Compound & System & Functional & Remark & Result \\
\hline
Ru(0001) with a quarter monolayer of atomic oxygen adsorbed at hcp hollows in a (2×2) arrangement & surface Ru atom (bonded to H, O and 9 Ru; 1.1 Å below the adsorbate-free surface's top heavy atom; one of 2 alike) beside reacted SiH3(NiPr2) (split into C6H14NSi (on O and Ru) and 3 × H (on Ru)), coverage 0.99 × 10¹⁴ cm⁻² & RPBE ΔSCF on r2SCAN+rVV10 geometries & its lab check passed, but had no case like this; other products may be lower & core-level Ru 3d5/2 binding energy (from the Fermi level, calibrated to one measured line) 279.99 eV; core-level Ru 3d5/2 binding-energy shift (relative to the substrate's own line) -0.01 eV \\
gas-phase protolysis Ni(CH2CHCH2)Cp + HI → NiCpI + CH3CHCH2 & - & ωB97M-V//ωB97X-D3(BJ) & this method missed its lab check on activation energies & activation enthalpy at 298 K (from separated reactants, triplet path) 62.5 kJ/mol \\
reaction Ir(CH3NC(CH2)NCH3)* → Ir* + CH3NC(CH2)NCH3* on Si-terminated IrSi(011) (axes b < a < c) & - & harmonic transition-state theory on optB88-vdW//rev-vdW-DF2 & the same calculation in rev-vdW-DF2 missed its lab check on barriers & log10 of the forward rate constant in s⁻¹ (200 °C) -0.2; log10 of the forward rate constant in s⁻¹ (300 °C) 2.2; log10 of the forward rate constant in s⁻¹ (400 °C) 3.8; log10 of the backward rate constant in s⁻¹ (300 °C, per site at unit coverages) 8.9 \\
NH2 adsorbed on bare Pt(111) & coverage 0.94 per nm², intact & r2SCAN+rVV10 & the program warned about an electronic state & shortest bond from adsorbate N to surface Pt 2.06 Å; largest change in N-H bond length on adsorption -0.011 Å \\